According to DFT-HSE06, N substituting for P (next to 4 Ga) in In$_{2}$Ga$_{4}$P$_{5}$As (space group R3, No. 146) (1 out of 10) (remark: doubtful: it includes the strain energy of another functional's geometry) has a substitutional energy of 1.77 eV.
According to DFT-PBEsol, Al substituting for Nb in Nb$_{3}$S$_{4}$ (space group P6$_{3}$/m, No. 176) (1 out of 12) has a density of states within about 0.4 eV of the Fermi energy of 0.359 states/eV per atom.
According to DFT-HSE06, Ac$_{4}$CuAg$_{3}$O$_{4}$SeS$_{3}$ (space group Cm, No. 8) has a formation energy of -2.15 eV/atom.
At the DFT-r2SCAN level, Gd$_{2}$Co$_{2}$B$_{3}$C (space group P1, No. 1) shows a magnetic moment of 1.83 Bohr magnetons per atom.